Computed values

GGA-PBE run on ordered Sn₀.₅Si₁.₅GeC (space group P3m1, No. 156) (remark: doubtful) finished: DOS near EF (about ±0.4 eV) = 0.116 states/eV per atom
PBE+D3(BJ) run on bulk Janus 3R-MoSSe, two-dimensional (2D) nanosheet, thickness of 4 layers (remark: doubtful) finished: E_vac − E_CBM = 5.72 eV
GGA-PBE run on ordered Ga₁.₅Al₀.₅BP₃ (space group Cm, No. 8) finished: volumetric mass density = 3.510 g/cc, average nearest-neighbor distance = 2.143 Å, a-axis length = 6.342 Å, b = 11.00 Å, unit cell dimension c = 6.374 Å, lattice angle β of the conventional cell = 109.3 deg
GGA-PBEsol run on ordered In₀.₇₅Ga₀.₂₅P₀.₅Sb₀.₅ (space group Fmm2, No. 42) finished: formation energy from the elements = -0.11 eV per atom
PBE+D3(BJ) run on SnGe2Si3N8 (space group C2), Ga substituting for Si (site 2 of 2), 1 in 6 (remark: doubtful: it includes the strain energy of another functional's geometry) finished: energy of substitution = 3.29 eV
PBE+D3(BJ) run on WSTe (space group Pm), sheet, 1 layer finished: work function Φ = 4.40 eV
HSE run on Pd1 S1 Se1 (space group Pca2₁, No. 29), (010) face, 17.6 Å thick layer finished: ionization potential = 4.83 eV
GGA-PBE run on HfSiC2 (space group P3m1), N substituting for C (next to 1 Hf and 3 Si), 1 in 18 (remark: doubtful: it includes the strain energy of another functional's geometry) finished: energy of substitution = -0.70 eV
GGA-PBEsol run on In2 Mn1 Ni4 Re1 (space group P4/mmm, No. 123) (remark: doubtful: it includes the strain energy of another functional's geometry) finished: E_mix (ref. MnNi₂In and ReNi₂In, both Fm-3m) = -37.57 meV/atom
r²SCAN run on C1 In1 Nb1 Ti1 (space group P-6m2, No. 187), (11-20) face, 7.9 Å thick layer (remark: doubtful: it includes the strain energy of another functional's geometry) finished: surface energy σ = 2.29 J/m²
HSE06@PBE run on Be1 Mg1 O2 (space group P3m1, No. 156), (11-20) face, 4.5 Å thick layer finished: E_vac − E_CBM = 1.88 eV
GGA-PBEsol run on ordered K₀.₅Na₀.₅MgAs (space group Pmm2, No. 25), biaxially strained by -1.5% in the (100) plane finished: a-axis length = 4.387 Å, b = 4.486 Å, unit cell dimension c = 7.353 Å